Simulation summary

Formula  System  Theory  Sc–Cl separation for the bond that undergoes scission in the reaction [Å]  MBO of the Sc–Cl bond that breaks in the reaction  Length of the silicon–silicon bond that breaks during the reaction [Å]  Mayer index for the Si–Si bond that undergoes scission  Scandium–silicon distance for the bond that the reaction forms [Å]  MBO(Sc–Si) for the bond formed during the reaction
reactant-complex minimum on the gas-phase potential energy surface for the silylation ScCl₃ + Si₂Cl₆ → Sc(SiCl₃)Cl₂ + SiCl₄  calculated as a singlet  ωB97X-D3(BJ)  2.30  0.95  2.34  0.89  3.84  0.00